Simulation summary

Calculations on a neutral Al vacancy (site 2 of 3) in InAl3O6 (R3) (40-atom cell, from the pure elements) with SCAN (remark: doubtful: it includes the strain energy of another functional's geometry) yield a formation energy of 12.84 eV.